DFT results

Calculations on the gas-phase protolysis Rh(MeCp)(chd) + HI → Rh(chd)I + MeCpH (MeCpH: 1-methylcyclopentadiene, chd: 1,3-cyclohexadiene) with ωB97M-V//ωB97X-D3(BJ) (remark: this method missed its lab check on transition metals' reaction enthalpies) yield a ΔH of reaction at 298 K of 61.9 kJ mol⁻¹, a Δ_rG(100 °C, 1 bar) of 43.8 kJ mol⁻¹, a Δ_rG(200 °C, 1 bar) of 39.4 kJ mol⁻¹, a Δ_rG(300 °C, 1 bar) of 35.1 kJ mol⁻¹ and a Δ_rG(400 °C, 1 bar) of 31.1 kJ mol⁻¹. Calculations on a N_{i}-In_{Ga} pair in α-GaN (spin-polarized, total moment 2 μB at charge state +1 and 1 μB at charge state 0, not the lowest-energy structure but a metastable one at charge state 0) with DFT-r2SCAN (remark: the pair isn't bound at some charges; such values missed their lab check) yield an E_rel (q = +1, from the q = 0 geometry) of 1.09 eV, a dimensionless Huang–Rhys coupling constant S for the defect relaxing in charge state +1 from its charge 0 geometry of 31, an effective phonon energy at charge +1, +1/0 configuration coordinate of 32 meV, an E_rel (q = 0, from the q = +1 geometry) of 0.82 eV, a dimensionless Huang–Rhys coupling constant S for the defect relaxing in charge state 0 from its charge +1 geometry of 19 and an effective phonon energy at charge 0, +1/0 configuration coordinate of 39 meV.